formula & symmetry & method & lowest optical phonon at the zone centre (negative if imaginary) [cm⁻¹] \\
\hline
Cs2NaAlBr6 & Fm-3m & DFT-HSE06 & 23.35 \\
Mg$_2$Zr$_3$O$_8$ & No. 12 & SevenNet-0 (machine-learned potential) & 93.53 \\